Calculated properties

r2SCAN run on Cd₃S₂Br₂ in R3̄m finished: electron effective mass m* = 0.34 m_e
r2SCAN+D4 run on Hg₂AgAsCl₂ in I4̄2d finished: electron effective mass m* = 0.20 m_e